Calculated properties

Ag3NbCl2F6 (space group No. 12) by r2SCAN → m_e* 23.00 m_0
C16H14O6Zn (space group P21) by r2SCAN+rVV10 → m_e* 8.10 m_0